DFT results

crystal  space group  functional  result
BaLaAsSe  R3m, no. 160  HSE  bulk modulus B 51 GPa
NaCl-type TmAs  -  DFT-LDA  N(E) within ~0.2 eV of EF 8.126 states/eV per atom; mean magnitude of the group velocity on the Fermi surface 0.484 10⁵ m/s; spin polarization near the Fermi level -92.64 %; maximum local spin moment 1.475 μ_B